Pd₈Ga [I4/mmm] | PET-OMat-S (machine-learned potential) | lowest optical phonon frequency at Γ (imaginary shown as negative) 100.3 cm^-1